crystal, symmetry, case, theory, slab thickness between the outermost non-H nuclei [Å], closest contact distance among atoms other than hydrogen [Å]
SnGe2, I41/amd, "(001) surface, 18.0 Å film, hydrogen-capped", r²SCAN, 16.49, 2.512
GeSiSn₂(110) slab, I4̄2d, H-terminated 6.4 Å slab, HSE, 4.274, 2.584
SiSn, P-3m1, "(10-10) surface, 14.7 Å film, hydrogen-capped", HSE, 13.40, 2.334
Ge(100) slab, P4₃2₁2, H-terminated 11.9 Å slab, r²SCAN, 10.95, 2.447
Si, P21/m, "(010) surface, 3.8 Å film, hydrogen-capped", HSE, 2.032, 2.315
GeSi(010) slab, P2₁/m, H-terminated 3.9 Å slab, HSE, 1.978, 2.341
Ge₂Si₃(110) slab, C2/c, H-terminated 14.0 Å slab, HSE, 13.34, 2.336
Ge₂SiSn(010) slab, Pmc2₁, H-terminated 21.3 Å slab, r²SCAN, 18.85, 2.394
GeSi₂Sn₃(010) slab, Cm, H-terminated 6.4 Å slab, r²SCAN, 4.375, 2.389
GeSi₄(101) slab, I4₁/amd, H-terminated 11.5 Å slab, r²SCAN, 10.86, 2.345
GeSi₃(100) slab, Pmmn, H-terminated 11.7 Å slab, HSE, 9.717, 2.341
Si2GeSn, Fmm2, "(010) surface, 14.5 Å film, hydrogen-capped", r²SCAN, 13.23, 2.390
Ge₅Si(101̄1) slab, P6̄2m, H-terminated 8.8 Å slab, HSE, 8.661, 2.363
GeSi₅(001) slab, P2/c, H-terminated 12.3 Å slab, GGA-PBEsol, 10.81, 2.336
GeSn(101̄0) slab, P6₃mc, H-terminated 11.2 Å slab, r²SCAN, 9.875, 2.633
Ge3Si, P21/m, "(100) surface, 13.7 Å film, hydrogen-capped", HSE, 12.48, 2.389